TaSTe (space group P-6m2, hexagonal)
functional: DFT (LDA)
remark: doubtful: it includes the strain energy of another functional's geometry
formation energy: -0.7 eV/atom